DFT results

Task: estimate the RPBE//r2SCAN+rVV10 result for the etch step (*O)SiF2(CH3) + HF(g) + H2O(g) → *OH + H2O(g) + SiF3(CH3)(g) (HF breaking the last Si-O back bond, with H2O as the proton's relay) on (101) surface of α-cristobalite SiO₂ with a single-silanol density of 4.9 nm⁻² (in-plane cell area of 1.63 nm²) (remark: not checked against measurements).
Answer: E_coads (both molecules before reaction, negative when bound) -0.85 eV, overall reaction energy (isolated reactants to isolated products) -0.34 eV, energy of reaction from infinitely separated reactants to surface-bound products prior to desorption -0.62 eV and ΔE for desorbing both volatile reaction products 0.28 eV

Task: estimate the rev-vdW-DF2//r2SCAN+rVV10 result for the etch step (*N)2Si(OH)2 + H2O(g) + H2O(g) → (*N)Si(OH)3 + *NH + H2O(g) (H2O breaking the Si-N back bond, with a second H2O as the proton's relay; once the site has reacted with 1 H2O; the site also has a dative bond to *NH2) on β-Si3N4(0001) with 6.0 OH and 6.0 NH per nm² (1.50 nm² cell) (remark: not checked against measurements; the surface is metastable, as it has a lower form).
Answer: E_coads (both molecules before reaction, negative when bound) -1.21 eV

Q: What does ωB97M-V//r2SCAN+rVV10 give for the etch step *Ga + *AsH + HCl(g) + H2O(g) → *Ga-Cl + *AsH-H + H2O(g) (HCl splitting its H-Cl bond over Ga and AsH, with H2O as the proton's relay) on GaAs(100)-(2×2), ending in As dimers with one H each (1.28 nm² cell) (remark: not checked against measurements)?
A: The E_coads of both molecules before reaction (negative if bound) is -0.69 eV, the overall reaction energy, separated reactants to separated products is -0.72 eV, the energy change from the separated reactants to the products as adsorbed, desorption not included is -1.10 eV and the ΔE_des of the gaseous product is 0.38 eV.

Task: estimate the ωB97M-V//r2SCAN+rVV10 result for the etch step *TiCl + *O + HF(g) + H2O(g) → *TiCl-F + *O-H + H2O(g) (HF splitting its H-F bond over TiCl and O, with H2O as the proton's relay) on (110)-oriented rutile TiO₂ whose chlorinated surface holds 2.6 terminal and 2.6 bridging Cl ligands per square nanometre (cell area 1.15 nm²) (remark: not checked against measurements; includes the strain of a crowded layer; sensitive to the slab's thickness).
Answer: E_coads of both molecules before reaction (negative if bound) -2.08 eV

Q: What does HSE06-D3(BJ)//r2SCAN+rVV10 give for the etch step *Zr + *OH + HF(g) + NH3(g) → *Zr-F + H2O(g) + NH3(g) (HF turning OH into H2O, with NH3 as the proton's relay) on hydroxylated monoclinic ZrO₂(1̄11) carrying 2.3 on-top (terminal) OH, 2.3 bridging OH and 2.3 H₂O per square nanometre (in-plane cell area of 1.33 nm²) (remark: not checked against measurements)?
A: The E_coads (both molecules before reaction, negative when bound) is -2.10 eV, the overall reaction energy (isolated reactants to isolated products) is -0.23 eV and the overall reaction energy at the best site identified (reactants and products both separated) is -0.47 eV.

Q: What does r2SCAN+rVV10 give for the etch step *Ga + *NH + HF(g) + H2O(g) → *Ga-F + *NH-H + H2O(g) (HF splitting its H-F bond over Ga and NH, with H2O as the proton's relay) on GaN(10-10), with one OH on each top Ga and one H on each top N (0.99 nm² cell) (remark: not checked against measurements)?
A: The E_coads (both molecules before reaction, negative when bound) is -1.39 eV.

Q: What does RPBE//r2SCAN+rVV10 give for the etch step (*Ge)2GeF2 + HF(g) + HF(g) → (*Ge)GeF3 + *GeH + HF(g) (HF breaking the Ge-Ge back bond, with a second HF as the proton's relay; once the site has reacted with 1 HF) on Ge(100)(2×1) with two H atoms per dimer (one on each Ge) (in-plane cell area of 1.28 nm²) (remark: not checked against measurements)?
A: The E_coads (both molecules before reaction, negative when bound) is -0.31 eV, the overall reaction energy (isolated reactants to isolated products) is 0.29 eV, the energy of reaction from infinitely separated reactants to surface-bound products prior to desorption is 0.19 eV and the desorption energy E_des of the volatile product is 0.11 eV.

Task: estimate the HSE06-D3(BJ)//r2SCAN+rVV10 result for the etch step (*Si)2(*SiH)SiH + H2O(g) + H2O(g) → (*Si)2SiH(OH) + *SiH2 + H2O(g) (H2O breaking the Si-Si dimer bond, with a second H2O as the proton's relay) on Si(100)-(2×1) passivated with one H per dimer atom (two per dimer) (cell area 1.18 nm²) (remark: not checked against measurements).
Answer: E_coads of both molecules before reaction (negative if bound) -0.59 eV

Task: estimate the rev-vdW-DF2//r2SCAN+rVV10 result for the etch step (*N)(*O)2Si(NH2) + HF(g) + H2O(g) → (*N)(*O)SiF(NH2) + *OH + H2O(g) (HF breaking the Si-O back bond, with H2O as the proton's relay) on a-Si₂N₂O (1.7 NH₂ nm⁻², 3.4 OH nm⁻², 3.4 NH nm⁻²) (Si center, neighbors before reaction O (1.63 Å), O (1.64 Å), N (1.71 Å) and N (1.72 Å), scission of the 1.63 Å bond, 1.18 nm² cell) (remark: not checked against measurements; one patch of a glass that a learned potential made; one site of one small amorphous model; the surface is metastable, as it has a lower form).
Answer: E_coads (both molecules before reaction, negative when bound) -1.61 eV and overall reaction energy at the best site identified (reactants and products both separated) -0.49 eV

Task: estimate the RPBE//r2SCAN+rVV10 result for the etch step *Mg + *OH + HF(g) + H2O(g) → *Mg-F + H2O(g) + H2O(g) (HF turning OH into H2O, with H2O as the proton's relay) on hydroxylated MgO(111) (13.1 bridging OH nm⁻²) (in-plane cell area of 0.91 nm²) (remark: not checked against measurements).
Answer: E_coads (both molecules before reaction, negative when bound) -0.64 eV and overall reaction energy (isolated reactants to isolated products) -1.05 eV

Task: estimate the r2SCAN+rVV10 result for the etch step *ZnF + *O + HF(g) + H2O(g) → *ZnF-F + *O-H + H2O(g), where F is shared with Zn and Zn (HF splitting its H-F bond over ZnF and O, with H2O as the proton's relay) on fluorinated wurtzite ZnO(0001) with 5.6 bridging F per nm² (site with four O–Zn bonds (1.94, 2.01, 2.04, 2.05 Å) on one O in the starting structure, 1.08 nm² per cell) (remark: not checked against measurements; the polar slab has an unscreened field).
Answer: E_coads (both molecules before reaction, negative when bound) -2.21 eV, overall reaction energy (isolated reactants to isolated products) -1.02 eV, energy of reaction from infinitely separated reactants to surface-bound products prior to desorption -1.93 eV and desorption energy E_des of the volatile product 0.91 eV